wurtzite MgTe [P63mc], +1% biaxial strain in the (11-20) plane / DFT (PBEsol) / strain normal to the (11-20) plane -1.046 %
rosiaite-type PbSb₂O₆, (112̄0)-plane biaxial strain: +1% / DFT (PBE) / strain normal to the (11-20) plane -0.734 %
trigonal ScGaN₂ [P3m1, No. 156], (112̄0)-plane biaxial strain: +1.5% / DFT (PBEsol) / strain normal to the (11-20) plane -1.279 %
trigonal MgZnO₂ [P3m1, No. 156], (112̄0)-plane biaxial strain: +3% / DFT (PBEsol) / strain normal to the (11-20) plane -2.844 %
GaAlSb2 [P3m1], -4.5% biaxial strain in the (11-20) plane / DFT (PBE) / strain normal to the (11-20) plane 3.575 %
ZrRuC [P-62m], +2.4% biaxial strain in the (11-20) plane / DFT (PBE) / strain normal to the (11-20) plane -1.738 %
trigonal Co₂NiSi₆ [P3̄m1, No. 164], (112̄0)-plane biaxial strain: +1.2% / DFT (PBE) / strain normal to the (11-20) plane -0.903 %
trigonal NiPt [P3m1, No. 156], (112̄0)-plane biaxial strain: +0.8% / DFT (PBE) / strain normal to the (11-20) plane -0.613 %
trigonal In₆As₅Sb [P3m1, No. 156], (112̄0)-plane biaxial strain: -1.5% / DFT (PBEsol) / strain normal to the (11-20) plane 1.204 %
hexagonal AgIn [P6̄m2, No. 187], (112̄0)-plane biaxial strain: -1% / DFT (PBEsol) / strain normal to the (11-20) plane 1.377 %
Mo₂GaC MAX phase [P6₃/mmc, No. 194], (112̄0)-plane biaxial strain: -3.6% / r2SCAN meta-GGA / strain normal to the (11-20) plane 4.198 %
Ga2PSb [R3m], -2.4% biaxial strain in the (11-20) plane / DFT (PBE) / strain normal to the (11-20) plane 1.542 %
hexagonal Na₂ZrWS₄ [P6̄m2, No. 187], (112̄0)-plane biaxial strain: +1% / DFT (PBE) / strain normal to the (11-20) plane -1.054 %
Nb4AlC3 [P63/mmc], -2.25% biaxial strain in the (11-20) plane / r2SCAN meta-GGA / strain normal to the (11-20) plane 1.473 %
rhombohedral InVC₂ [R3m, No. 160], (112̄0)-plane biaxial strain: +1.5% / DFT (PBEsol) / strain normal to the (11-20) plane -1.349 %
SiO2 [P6222], +3% biaxial strain in the (11-20) plane / DFT-LDA / strain normal to the (11-20) plane -3.162 %
trigonal Mg₂ZnO₃ [P3̄m1, No. 164], (112̄0)-plane biaxial strain: +1% / DFT (PBEsol) / strain normal to the (11-20) plane -0.564 %
In4GaP3Sb2 [R3m], -1.5% biaxial strain in the (11-20) plane / DFT (PBEsol) / strain normal to the (11-20) plane 1.284 %
hexagonal Zr₃Al₃C₅ [P6₃/mmc, No. 194], (112̄0)-plane biaxial strain: -1.2% / DFT (PBEsol) / strain normal to the (11-20) plane 0.638 %
rhombohedral BiSb [R3m, No. 160], (112̄0)-plane biaxial strain: +1.5% / DFT (PBEsol) / strain normal to the (11-20) plane -1.020 %
MgSnN2 [R3m], +3% biaxial strain in the (11-20) plane / DFT (PBEsol) / strain normal to the (11-20) plane -1.658 %
calcite-type ScBO₃, (112̄0)-plane biaxial strain: +2% / DFT (PBE) / strain normal to the (11-20) plane -1.373 %
hexagonal La₈Te [P6̄2m, No. 189], (112̄0)-plane biaxial strain: +3% / DFT (PBEsol) / strain normal to the (11-20) plane -2.676 %
trigonal InAlPSb [P3m1, No. 156], (112̄0)-plane biaxial strain: -1% / DFT (PBE) / strain normal to the (11-20) plane 0.772 %
trigonal HfZr₂Ti₃N₆ [P3m1, No. 156], (112̄0)-plane biaxial strain: +0.5% / DFT (PBE) / strain normal to the (11-20) plane -0.333 %
trigonal InGaAlN₃ [P3m1, No. 156], (112̄0)-plane biaxial strain: +1.5% / DFT (PBE) / strain normal to the (11-20) plane -0.747 %
Ti3C2Si [P63/mmc], +1.5% biaxial strain in the (11-20) plane / DFT (PBE) / strain normal to the (11-20) plane -0.742 %
hexagonal CrN [P6̄m2, No. 187], (112̄0)-plane biaxial strain: +2.4% / DFT (PBE) / strain normal to the (11-20) plane -1.033 %
trigonal CoPdNi [P3m1, No. 156], (112̄0)-plane biaxial strain: -2% / DFT (PBE) / strain normal to the (11-20) plane 1.790 %
trigonal Hf₃TaNb₂C₆ [P3̄m1, No. 164], (112̄0)-plane biaxial strain: +2.4% / DFT (PBE) / strain normal to the (11-20) plane -1.173 %
hexagonal InNbC₂ [P6₃mc, No. 186], (112̄0)-plane biaxial strain: +2.4% / DFT (PBEsol) / strain normal to the (11-20) plane -1.986 %
wurtzite CdTe [P63mc], +2% biaxial strain in the (11-20) plane / DFT (PBEsol) / strain normal to the (11-20) plane -1.895 %